Simulation summary

WMo4C5 (Amm2) / PBEsol / distance from tungsten to the furthest atom in its first coordination sphere: 2.179 Å
WTiO4 (Cmmm), +2.4% axial strain in the [010] direction / PBEsol / distance from tungsten to the furthest atom in its first coordination sphere: 2.031 Å / average strain perpendicular to the loading direction: -0.399 %
W5S6Se4 (Cm), -0.8% biaxial strain in the (001) plane / r2SCAN+D3(BJ) / distance from tungsten to the furthest atom in its first coordination sphere: 2.538 Å / strain component in the direction normal to (001): 0.649 %
NbW3S8 (Cm), -1% uniaxial strain along [010] / r2SCAN+D3(BJ) / distance from tungsten to the furthest atom in its first coordination sphere: 2.417 Å / average strain perpendicular to the loading direction: 0.178 %
WMo3S8 (Imm2), biaxially strained by -0.75% in the (010) plane / PBE+D3(BJ) / distance from tungsten to the furthest atom in its first coordination sphere: 2.400 Å / strain component in the direction normal to (010): 0.256 %
orthorhombic tungsten diphosphide, +2.4% axial strain in the [100] direction / LDA / distance from tungsten to the furthest atom in its first coordination sphere: 2.486 Å / average strain perpendicular to the loading direction: -0.542 %
W2Co2CuAl3 (Pmmm) / PBE / distance from tungsten to the furthest atom in its first coordination sphere: 2.752 Å
NbW (Cmmm), +1.5% uniaxial strain along [010] / PBEsol / distance from tungsten to the furthest atom in its first coordination sphere: 2.793 Å / average strain perpendicular to the loading direction: -0.540 %
W5GeSi9 (Imm2) / PBEsol / distance from tungsten to the furthest atom in its first coordination sphere: 2.675 Å
WMo3Se8 (Imm2), biaxially strained by -0.8% in the (010) plane / PBE+D3(BJ) / distance from tungsten to the furthest atom in its first coordination sphere: 2.530 Å / strain component in the direction normal to (010): 0.334 %
W2Mo2Ge3Si5 (Pm), +1% axial strain in the [010] direction / PBEsol / distance from tungsten to the furthest atom in its first coordination sphere: 2.709 Å / average strain perpendicular to the loading direction: -0.142 %
HfWO5 (Pm), biaxially strained by +2% in the (100) plane / PBE / distance from tungsten to the furthest atom in its first coordination sphere: 2.071 Å / strain component in the direction normal to (100): -1.253 %
NbWMo2Se8 (Pmm2), biaxially strained by +3% in the (010) plane / PBE+D3(BJ) / distance from tungsten to the furthest atom in its first coordination sphere: 2.558 Å / strain component in the direction normal to (010): -1.284 %
WMo2 (Fmmm), biaxially strained by +1.5% in the (001) plane / PBE / distance from tungsten to the furthest atom in its first coordination sphere: 2.786 Å / strain component in the direction normal to (001): -1.300 %
HfZrW2P4 (Pmm2), -0.75% biaxial strain in the (010) plane / r2SCAN / distance from tungsten to the furthest atom in its first coordination sphere: 2.535 Å / strain component in the direction normal to (010): 0.628 %
Ta2WS6 (Cm), biaxially strained by +0.75% in the (001) plane / PBE+D3(BJ) / distance from tungsten to the furthest atom in its first coordination sphere: 2.426 Å / strain component in the direction normal to (001): -0.199 %
W4S3Te5 (Pm), -1% axial strain in the [010] direction / r2SCAN+D3(BJ) / distance from tungsten to the furthest atom in its first coordination sphere: 2.828 Å / average strain perpendicular to the loading direction: 0.275 %
monoclinic zinc tungstate, biaxially strained by +2% in the (100) plane / PBE / distance from tungsten to the furthest atom in its first coordination sphere: 2.166 Å / strain component in the direction normal to (100): -1.760 %
WMo3Te8 (Pm), -2% biaxial strain in the (001) plane / PBE+D3(BJ) / distance from tungsten to the furthest atom in its first coordination sphere: 2.811 Å / strain component in the direction normal to (001): 3.156 %
Ti2W3 (Fmmm), biaxially strained by -0.75% in the (010) plane / r2SCAN / distance from tungsten to the furthest atom in its first coordination sphere: 2.763 Å / strain component in the direction normal to (010): 0.667 %
Li2NiW2O8 (P-1), biaxially strained by +1% in the (010) plane / PBE / distance from tungsten to the furthest atom in its first coordination sphere: 2.293 Å / strain component in the direction normal to (010): -0.672 %
TaWMoP3 (Amm2), +2.4% axial strain in the [100] direction / PBEsol / distance from tungsten to the furthest atom in its first coordination sphere: 2.478 Å / average strain perpendicular to the loading direction: -0.850 %
TiWO5 (Cc), biaxially strained by +1.6% in the (100) plane / PBE / distance from tungsten to the furthest atom in its first coordination sphere: 2.220 Å / strain component in the direction normal to (100): -0.741 %
WTiV2O8 (P2/m), +3% uniaxial strain along [001] / PBE / distance from tungsten to the furthest atom in its first coordination sphere: 2.018 Å / average strain perpendicular to the loading direction: -1.083 %
WMo (Cmmm), biaxially strained by -2% in the (100) plane / PBEsol / distance from tungsten to the furthest atom in its first coordination sphere: 2.703 Å / strain component in the direction normal to (100): 1.540 %
NbWSi4 (C2/m), +0.75% axial strain in the [010] direction / PBE / distance from tungsten to the furthest atom in its first coordination sphere: 2.680 Å / average strain perpendicular to the loading direction: -0.201 %
WMoTe4 (Cm), biaxially strained by +1% in the (100) plane / rev-vdW-DF2 / distance from tungsten to the furthest atom in its first coordination sphere: 2.750 Å / strain component in the direction normal to (100): -0.741 %
W2MoO9 (Cmmm), -2.4% axial strain in the [010] direction / PBEsol / distance from tungsten to the furthest atom in its first coordination sphere: 1.916 Å / average strain perpendicular to the loading direction: 0.339 %
Bi2TiWO8 (C2), -1.2% uniaxial strain along [010] / PBE / distance from tungsten to the furthest atom in its first coordination sphere: 1.892 Å / average strain perpendicular to the loading direction: 0.212 %
WMo3 (Pmma), +1.2% uniaxial strain along [001] / PBEsol / distance from tungsten to the furthest atom in its first coordination sphere: 2.741 Å / average strain perpendicular to the loading direction: -0.362 %
NbW2Mo2 (Fmm2), biaxially strained by -1.5% in the (001) plane / PBEsol / distance from tungsten to the furthest atom in its first coordination sphere: 3.213 Å / strain component in the direction normal to (001): 1.394 %
W2Nb2Se7Te (Pm), biaxially strained by +1.5% in the (001) plane / r2SCAN+D3(BJ) / distance from tungsten to the furthest atom in its first coordination sphere: 2.738 Å / strain component in the direction normal to (001): -0.576 %